interstitial C near the interface of Al2O3 on 4H-SiC(0001), 4.0 Å into the amorphous Al2O3 from interface 2, the C face, (000-1), of 4H-SiC against Al2O3, bonded to 1 Al + 2 O at charge +2, bonded to 5 Al at charge -4 | HSE06 hybrid DFT (remark: one site in one model; includes a wider rearrangement of the stack; not converged with the cell's size; this method missed its lab check) | effective U for charge state +1 -0.48 eV
interstitial C near the interface of nitrided SiO2 on 4H-SiC(11-20), 0.9 Å into the amorphous SiO2 from interface 2, bonded to 1 N at charge +2, bonded to 1 H + 1 O + 2 Si at charge -2 | HSE06 hybrid DFT (remark: one site in one model; the defect moves or rebonds away from this site; this method missed its lab check) | effective U for charge state 0 2.76 eV
O interstitial near the amorphous SiO2/amorphous InGaZnO4 interface, site 5.7 Å into a-InGaZnO4 as measured from interface 1, bonding partners 1 In + 1 O + 1 Zn and 2 Ga + 1 In + 1 Zn in charge states +2 and -2, respectively | TASK (remark: one site in one model; includes a wider rearrangement of the stack; the defect moves or rebonds away from this site; not converged with the cell's size; its depth differs with its charge; the same calculation in HSE06 missed its lab check) | effective U for charge state -1 -0.36 eV
interstitial O near the interface of amorphous HfO2 on amorphous InGaZnO4, 0.8 Å into the amorphous HfO2 from interface 2, bonded to 1 Hf + 1 In + 1 O at charge 0, bonded to 3 Hf + 1 In at charge -2 | HSE06 hybrid DFT (remark: one site in one model; not converged with the cell's size; this method missed its lab check) | effective U for charge state -1 -0.41 eV
O vacancy near the interface in Al2O3/SiO2/Si(001), amorphous SiO2 at its second interface with Al2O3 (interface 3), 2.2 Å into the SiO2, site with 1 bonds to Al and 1 to Si | HSE06 hybrid DFT (remark: one site in one model; this method missed its lab check) | effective U for charge state +1 -1.34 eV
gallium vacancy near the interface of SiO2 with the two polar faces of GaN, 0.6 Å inside GaN from its Ga-polar (0001) interface with SiO2 (interface 1), bonded to 3 N and 1 O | r2SCAN meta-GGA (remark: one site in one model; includes a wider rearrangement of the stack; the carrier is trapped on other atoms nearby; the same calculation in HSE06 missed its lab check) | effective U for charge state +1 3.22 eV
gallium occupying an arsenic lattice site near the interface of Al2O3 on As-terminated GaAs(001), 6.5 Å into the GaAs from interface 2, the lower As-terminated (001) face of GaAs against Al2O3, at a site bonded to 4 Ga | r2SCAN meta-GGA (remark: one site in one model; not converged with the cell's size; the same calculation in HSE06 missed its lab check) | effective U for charge state 0 0.81 eV | effective U for charge state -1 0.36 eV
Ag interstitial near the amorphous Al2O3/amorphous InGa3Zn2O8 interface, 1.5 Å deep in a-InGa3Zn2O8 from interface 2, 4 O bonded in charge state +3, 3 O + 1 Zn bonded in charge state +1 | HISS (remark: one site in one model; includes a wider rearrangement of the stack; the defect moves or rebonds away from this site; not converged with the cell's size) | effective U for charge state +2 0.23 eV
O vacancy near the interface of HfO2/SiO2 on Si(001) (model 2), in amorphous HfO2, 3.1 Å away from interface 3, which is the second interface between SiO2 and HfO2, with 3 bonds to Hf | TASK (remark: one site in one model; a nearby site is lower; a lower state of another sort isn't counted; includes a wider rearrangement of the stack; not converged with the cell's size; a lower structure may be missing; the same calculation in HSE06 missed its lab check) | effective U for charge state +1 -0.31 eV
O interstitial near the amorphous HfO2/amorphous In3GaZn2O8 interface, 4.3 Å deep in a-In3GaZn2O8 from interface 2, coordination 2 In + 2 Zn (q = +2), 3 In + 1 Zn (q = -2) | HISS (remark: one site in one model; the defect moves or rebonds away from this site; its depth differs with its charge; the same calculation in HSE06 missed its lab check) | effective U for charge state +1 0.84 eV
Al on Zr's site near the interface of amorphous ZrO2 on amorphous Al2O3, 2.7 Å into the amorphous ZrO2 from interface 1, at a site bonded to 8 O | TASK (remark: one site in one model; includes a wider rearrangement of the stack; involves a charge at which the stack's own anions bond to each other; not converged with the cell's size; the same calculation in HSE06 missed its lab check) | effective U for charge state 0 -0.48 eV
O vacancy near the interface of SiO2 on Si0.75Ge0.25(110) strained to Si, 0.3 Å deep in the a-SiO2 layer measured from interface 1, bonded to 2 Si | TASK (remark: one site in one model; includes a wider rearrangement of the stack; the same calculation in HSE06 missed its lab check) | effective U for charge state -1 -1.88 eV
O interstitial near the amorphous HfO2/amorphous Al2O3 interface, charge-dependent bonding (+2: 2 Al + 1 O, -2: 4 Al), 1.8 Å within a-HfO2 from interface 1 | TASK (remark: one site in one model; the defect moves or rebonds away from this site; its depth differs with its charge; the same calculation in HSE06 missed its lab check) | effective U for charge state +1 0.20 eV
O_i in a-Ga-Zn-O (Ga:Zn = 1:1), site whose relaxed q = 0 state is a peroxy group, bonds in Å: first O to Ga 1.93 and Zn 2.02, second O to Zn 1.96 and 1.96 | HSE06 hybrid DFT (remark: a learned potential made the glass; not checked against measurements, and a related check on crystals missed; a single hole may be bound too weakly; one site in one model; may include the glass's own relaxation) | effective U parameter (correlation energy) -0.39 eV
Ge vacancy near the interface of coherently strained Ge on Si(001), 0.7 Å into the Ge from interface 1, at a site bonded to 2 Ge + 2 Si | HISS (remark: one site in one model; the same calculation in HSE06 missed its lab check) | effective U for charge state -1 0.28 eV
N on O's site near the interface of amorphous Al2O3 on amorphous InGaZn4O7, 6.4 Å into the amorphous InGaZn4O7 from interface 1, at a site bonded to 1 Ga + 1 In + 2 Zn | HISS (remark: one site in one model; includes a wider rearrangement of the stack; not converged with the cell's size; the same calculation in HSE06 missed its lab check) | effective U for charge state +3 0.00 eV | effective U for charge state +2 0.26 eV